r2SCAN+rVV10 predicts that KIn(C2O4)2·4H2O in I41/a, tetragonal has an electron DOS mass m_de of 16 mₑ, a CB effective density of states at 300 K of 1.6e+21 per cm³, an energy of the next conduction band above the lowest one of 0.00 eV, a hole eff. mass of 7.9 mₑ, a hole density-of-states effective mass of 18 mₑ and an effective density of states in the valence band at 300 K of 1.8e+21 per cm³.
r2SCAN+rVV10 predicts that C12H13CsO9 in P-1, triclinic has an electron DOS mass m_de of 8.4 mₑ, a CB effective density of states at 300 K of 6.2e+20 per cm³, an energy of the next conduction band above the lowest one of 0.02 eV, a hole eff. mass of 16 mₑ, a hole density-of-states effective mass of 11 mₑ and an effective density of states in the valence band at 300 K of 9.3e+20 per cm³.
DFT-r2SCAN gives CaO4Sc2 in Pnma, orthorhombic an electron DOS mass m_de of 1.1 mₑ, a CB effective density of states at 300 K of 3e+19 per cm³, an energy of the next conduction band above the lowest one of 0.20 eV, a hole eff. mass of 2.2 mₑ, a hole density-of-states effective mass of 2.8 mₑ and an effective density of states in the valence band at 300 K of 1.2e+20 per cm³.
r2SCAN+U+rVV10 gives Cl9Rb3V2 in P63/mmc, hexagonal an electron DOS mass m_de of 1.2 mₑ, a CB effective density of states at 300 K of 3.5e+19 per cm³, a separation between the lowest conduction band and the next one of the same spin of 0.00 eV, an energy of the opposite-spin conduction band minimum above the CBM of 1.08 eV, a hole eff. mass of 4.1 mₑ and a hole density-of-states effective mass of 4.1 mₑ.
r2SCAN+rVV10 gives La3Se6Y in P21/c, monoclinic an electron DOS mass m_de of 2.5 mₑ, a CB effective density of states at 300 K of 1e+20 per cm³, an energy of the next conduction band above the lowest one of 0.00 eV, a hole eff. mass of 0.67 mₑ, a hole density-of-states effective mass of 0.88 mₑ and an effective density of states in the valence band at 300 K of 2.1e+19 per cm³.
r2SCAN+rVV10 gives C10H8Br4CdN2 in P21/c, monoclinic an electron DOS mass m_de of 6.8 mₑ, a CB effective density of states at 300 K of 4.4e+20 per cm³, an energy of the next conduction band above the lowest one of 0.00 eV, a hole eff. mass of 1.3 mₑ, a hole density-of-states effective mass of 5.0 mₑ and an effective density of states in the valence band at 300 K of 2.8e+20 per cm³.
DFT-r2SCAN predicts that RbK3(TeO3)2 in P-3 has an electron DOS mass m_de of 1.8 mₑ, a CB effective density of states at 300 K of 6.3e+19 per cm³, an energy of the next conduction band above the lowest one of 0.76 eV, a hole eff. mass of 4.2 mₑ, a hole density-of-states effective mass of 3.8 mₑ and an effective density of states in the valence band at 300 K of 1.8e+20 per cm³.
DFT-r2SCAN predicts that BaO3Pd2 in I41/amd, tetragonal has an electron DOS mass m_de of 3.7 mₑ, a CB effective density of states at 300 K of 1.8e+20 per cm³, an energy of the next conduction band above the lowest one of 0.43 eV, a hole eff. mass of 2.5 mₑ, a hole density-of-states effective mass of 4.1 mₑ and an effective density of states in the valence band at 300 K of 2.1e+20 per cm³.
r2SCAN+rVV10 predicts that Y4AgBiS8 in R3m has an electron DOS mass m_de of 1.2 mₑ, a CB effective density of states at 300 K of 3.1e+19 per cm³, an energy of the next conduction band above the lowest one of 0.00 eV, a hole eff. mass of 1.0 mₑ, a hole density-of-states effective mass of 2.8 mₑ and an effective density of states in the valence band at 300 K of 1.2e+20 per cm³.
r2SCAN+U gives F6PdV in P-1, triclinic an electron DOS mass m_de of 5.1 mₑ, a CB effective density of states at 300 K of 2.9e+20 per cm³, a separation between the lowest conduction band and the next one of the same spin of 0.13 eV, a hole eff. mass of 6.3 mₑ, a hole density-of-states effective mass of 6.7 mₑ and an effective density of states in the valence band at 300 K of 4.4e+20 per cm³.
r2SCAN+U gives CaMnO3 in Cmcm, orthorhombic an electron DOS mass m_de of 0.93 mₑ, a CB effective density of states at 300 K of 2.2e+19 per cm³, a separation between the lowest conduction band and the next one of the same spin of 0.02 eV, a hole eff. mass of 1.5 mₑ, a hole density-of-states effective mass of 2.2 mₑ and an effective density of states in the valence band at 300 K of 8.1e+19 per cm³.
r2SCAN+U gives CrO6TiZr in P42nm, tetragonal an electron DOS mass m_de of 6.2 mₑ, a CB effective density of states at 300 K of 3.9e+20 per cm³, a separation between the lowest conduction band and the next one of the same spin of 0.00 eV, an energy of the opposite-spin conduction band minimum above the CBM of 1.71 eV, a hole eff. mass of 2.4 mₑ and a hole density-of-states effective mass of 2.1 mₑ.
r2SCAN+rVV10 predicts that (C6H8N2)(C6Br2F4) in P-1, triclinic has an electron DOS mass m_de of 3.4 mₑ, a CB effective density of states at 300 K of 1.6e+20 per cm³, an energy of the next conduction band above the lowest one of 0.80 eV, a hole eff. mass of 5.1 mₑ, a hole density-of-states effective mass of 4.9 mₑ and an effective density of states in the valence band at 300 K of 2.7e+20 per cm³.
r2SCAN+U+rVV10 predicts that CrF6Xe in P21/c, monoclinic has an electron DOS mass m_de of 37 mₑ, a CB effective density of states at 300 K of 5.7e+21 per cm³, a separation between the lowest conduction band and the next one of the same spin of 0.00 eV, a hole density-of-states effective mass of 22 mₑ, an effective density of states in the valence band at 300 K of 2.6e+21 per cm³ and a spacing between the uppermost valence band and the next one of like spin of 0.00 eV.
r2SCAN+rVV10 gives C13H14FNO2S2Si in P-1 an electron DOS mass m_de of 11 mₑ, a CB effective density of states at 300 K of 9.4e+20 per cm³, an energy of the next conduction band above the lowest one of 0.07 eV, a hole eff. mass of 12 mₑ, a hole density-of-states effective mass of 8.9 mₑ and an effective density of states in the valence band at 300 K of 6.7e+20 per cm³.
r2SCAN+rVV10 gives Cd2STe in R3m, rhombohedral an electron DOS mass m_de of 0.11 mₑ, a CB effective density of states at 300 K of 9.7e+17 per cm³, an energy of the next conduction band above the lowest one of 2.27 eV, a hole eff. mass of 0.59 mₑ, a hole density-of-states effective mass of 1.4 mₑ and an effective density of states in the valence band at 300 K of 4.2e+19 per cm³.